DFT results

We ran rev-vdW-DF2 on the band of the symmetric Mo-O stretch of O bonded to Hf and Mo (one mode per cell) at the reacting site after the step O-H* + MoO2Cl2 → O-MoO2Cl* + HCl on hydroxylated m-HfO2(-111) (2.3 terminal OH and 2.3 μ-OH per nm²) (1.3 nm² cell) (remark: the product may have lower forms) and found that its average bond length for the stretching mode is 1.770 Å.
When an intermediate species formed as PtF6 and HCl undergo gas-phase protonolysis to PtClF5 and HF (triplet, whose only reacting bonds are the old Pt-F and the new H-F) is calculated with ωB97X-D3(BJ), the H-F internuclear distance for the bond formed in going from reactants to products is 0.99 Å and the Mayer bond order of the H–F bond formed in the reaction is 0.75.
We ran r2SCAN+rVV10 on rev-vdW-DF2 geometries on an ordered monolayer of the phosphonic acid C4H11O3P (R-PO(OH)2 → RPO3H* + ½ H2, R = butyl) on bare CoSi2(111), ending in a Si-Co-Si trilayer (4.1 molecules per nm², 2 per cell) (remark: not checked against measurements; a packing that reacted further is lower, so the layer may not last) and found that its energy change per molecule on reaction of the gas with the uncoated surface (negative if energy is released) is -2.52 eV.
We ran LAK on r2SCAN geometries on an In atom (neighbours O at 2.08, 2.10, 2.12 and 2.38 Å; nearest metal Ga at 3.13 Å; 1.92 Å from the defect) with the most spin in its sphere at an O vacancy with one H 2.3 Å away (charge 0; as H on metal; the missing O was bonded to 4 In; the metals nearest to the vacant site are In at 1.9 Å, In at 2.3 Å, In at 2.6 Å, In at 2.8 Å and In at 3.5 Å) in amorphous In-Ga-Zn oxide (In:Ga:Zn = 2:1:1) (remark: not checked against measurements; a learned potential made the glass; the isotropic part lacks core polarization; this form is never the stable one in HSE06) and found that its A_iso(¹¹⁵In) is 3285 MHz, its principal ¹¹⁵In hyperfine coupling constant of least magnitude is 3190 MHz, its principal hyperfine parameter Aii of ¹¹⁵In (second largest in magnitude) is 3194 MHz and its largest-magnitude eigenvalue of the In-115 hyperfine matrix is 3470 MHz.
When a Si atom (bonded to 4 Si at 2.33 to 2.36 Å; 2.6 Å from the defect's centre; 7.9 Å into the Si from the other interface) at interstitial H (charge -1; 8.5 Å into the Si from the interface) in a stack of SiO2 layer on the (111) surface of silicon is calculated with r2SCAN ΔSCF on HSE06 geometries (remark: atoms' shifts narrowly missed their lab check; one small model of the interface; the frozen core made Si's shifts 12% too large in test molecules), the Si 2p BE shift vs. the same atom without the defect is -0.55 eV.
When the reaction IrCl(CO)3* → IrCl(CO)2* + CO* on Ir(111) precovered with 6.8 Cl per nm² (1.03 nm² cell) is calculated with harmonic transition-state theory on rev-vdW-DF2 (remark: this method missed its lab check on clean surfaces' barriers; the layer rearranges into a higher form than its reference, and a lower one may exist; may be too fast, as any rise to the separated fragments isn't counted), the log10 of the forward rate constant in s⁻¹ at 200 °C is 7.8, the log10 of the forward rate constant in s⁻¹ at 300 °C is 8.6, the log10 of the forward rate constant in s⁻¹ at 400 °C is 9.2 and the log10 of the probability of reaction per impinging gas molecule at 300 °C, provided the layer does not block it is 0.0.
We ran rev-vdW-DF2 on the dissociation of adsorbed CH3N(CH3)CH2CH into adsorbed N(CH3)2 and CH2CH on Ni/Si-terminated NiSi(010) (lattice parameters b < a < c) (remark: not checked against measurements) and found that its ΔE_rxn (species adsorbed separately) is -0.42 eV.
When the short-circuited W(110)/Pca2_1-ZrO2(001)/W(110) heterostructure (8 cation planes thick, bcc W strained to fit the film, abrupt single-domain model, polarization counted from cubic fluorite, with 1/2 O added for each outermost cation at its top interface, at the top electrode) is calculated with PBEsol with a finer k-mesh on r2SCAN+rVV10 geometries (remark: the same calculation in r2SCAN+rVV10 missed its lab check; includes any change in the interface's bonding), the switching-induced shift of the electron injection barrier (P away from minus toward the electrode) is 0.21 eV.
We ran r2SCAN molecular dynamics on one impact of a neutral 25 eV Ar atom on α-quartz SiO2(0001) bearing 9.7 nm⁻² geminal silanols, OH-to-F exchanged at 6.3 nm⁻² (incident along the normal, aimed at a point 0.1 Å from the highest Si atom, on a line that passes 1.10 Å from F 0.1 Å above the top and 1.50 Å from O 0.4 Å below the top, slab at 0 K, at the moment of the greatest force on the projectile) (remark: one trajectory, not a mean) and found that its total force on the impinging particle is 21.0 eV/Å, its distance between the projectile and the nearest Si atom is 1.73 Å and its projectile depth below the topmost host atom (negative if above) is -0.54 Å.
When a Ta atom (in C6H19N3OTa; bonded to 3 N and O, and to 2 O of the surface) of the adsorbed product of the step O-Ta(NMe2)4* + H2O → O-Ta(NMe2)3(OH)* + HNMe2 (earlier: Ta(NMe2)5 binds at O-H and loses NMe2 as HNMe2) on (0001) face of hexagonal-phase La2O3 after hydroxylation, with OH at an areal density of 10.0 nm⁻² (coverage 0.83 per nm²) is calculated with r2SCAN ΔSCF on r2SCAN+rVV10 geometries (remark: its lab check passed, but had no case like this; one of several forms of this termination; the surface is metastable, as it has a lower form; its calibration, in a metal, may not carry over; the product may have lower forms; a little less sure, as it converged slowly; less sure for a transition metal in a compound), the Ta 4f7/2 BE (vs. E_vac of the adsorbate-free surface, one-point calibration to experiment) is 28.50 eV.
When a nearest-neighbor Mg_Al–Mg_Al pair in wurtzite AlN (charge +1, spin 3/2, about C1 symmetry, nucleus: N with 3 Al at 1.86 to 1.89 Å and 1 Mg at 2.01 Å, 3.18 Å from the atom with the most spin) is calculated with DFT-HSE06, the smallest-magnitude principal value of the ¹⁴N hyperfine tensor is -0.70 MHz, the ¹⁴N A-tensor eigenvalue of intermediate magnitude is -1.23 MHz, the ¹⁴N HFC tensor principal value of greatest magnitude is 9.20 MHz and the core-polarization contribution to the ¹⁴N isotropic hyperfine coupling constant is -3.61 MHz.
When the reaction NH2* + MeOH → OMe* + NH3 (surface group's replacement) on amorphous Si2N2O with 1.7 NH2, 3.4 OH and 3.4 NH per nm² (1.18 nm² cell) is calculated with HSE06-D3(BJ)//r2SCAN+rVV10 (remark: not checked against measurements; a more strongly bound state lies off this path; one patch of a glass that a learned potential made; the gas binds more strongly elsewhere, from where a barrier would be higher), the initial-state adsorption energy ΔE_ads (negative if energetically favourable) is -0.78 eV.